Relaxed structures from a DFT study of the aqueous cleavage of the Si-O bond of Si(OSiH3)(OH)2-OSiH3 (a cluster model of SiO2) by acid hydrolysis with H3O⁺; 1 further explicit water

They can include metastable forms and fragments. Learned potentials proposed many of the starting structures.

The reactants' complex (13 H, 6 O and 3 Si atoms, charge +1, singlet), relaxed in B3LYP-D4 in a continuum of water:
22
pbc="F F F"
O -0.225 0.894 -1.206
Si 0.131 -0.201 -0.044
O -1.097 0.015 1.029
O 0.108 -1.713 -0.599
Si 0.784 -3.122 -1.13
O 1.562 0.129 0.623
Si 3.026 -0.312 1.247
O -2.208 2.787 -1.153
O -2.815 1.985 1.085
H 0.408 1.04 -1.927
H -1.2 -0.611 1.764
H 2.162 -2.86 -1.607
H -0.048 -3.643 -2.237
H 0.811 -4.092 -0.011
H 4.086 0.411 0.51
H 3.202 -1.775 1.09
H 3.059 0.054 2.68
H -2.897 2.616 -1.816
H -2.615 2.407 0.098
H -1.488 2.132 -1.327
H -2.583 2.643 1.766
H -2.163 1.217 1.165

The products' complex (13 H, 6 O and 3 Si atoms, charge +1, singlet), relaxed in B3LYP-D4 in a continuum of water:
22
pbc="F F F"
O 1.25 -0.389 -1.077
Si 0.421 0.894 -1.676
O 0.677 2.013 -0.489
O -1.146 0.58 -1.863
Si -2.544 -0.067 -1.257
O 0.885 -1.054 1.523
Si -0.087 -2.296 2.086
O 1.03 1.405 2.009
O 0.944 1.388 -3.132
H 1.419 -1.157 -1.647
H 0.314 2.907 -0.598
H -2.464 -1.543 -1.327
H -2.717 0.365 0.149
H -3.661 0.428 -2.09
H -0.141 -2.117 3.552
H -1.441 -2.196 1.493
H 0.52 -3.6 1.731
H 0.981 0.365 1.942
H 0.929 1.73 1.049
H 1.918 1.655 2.325
H 1.872 1.645 -3.247
H 1.041 -0.955 0.548

An intermediate (13 H, 6 O and 3 Si atoms, charge +1, singlet), relaxed in B3LYP-D4 in a continuum of water:
22
pbc="F F F"
O -1.533 -1.029 0.789
Si -0.071 -0.763 0.091
O 1.303 -1.366 0.757
O 0.004 -0.102 -1.397
Si -0.127 -0.419 -3.014
O 0.133 0.911 0.822
Si 0.351 2.36 -0.061
O 0.077 1.087 3.31
O -0.307 -2.533 -0.69
H -1.959 -0.28 1.232
H 1.901 -0.735 1.184
H 0.052 0.873 -3.714
H 0.927 -1.372 -3.431
H -1.464 -0.98 -3.316
H 0.487 3.386 0.993
H -0.841 2.61 -0.891
H 1.583 2.257 -0.863
H 0.786 0.563 3.718
H 0.109 0.979 1.878
H -0.75 0.727 3.673
H 0.445 -3.15 -0.636
H -1.107 -3.025 -0.433
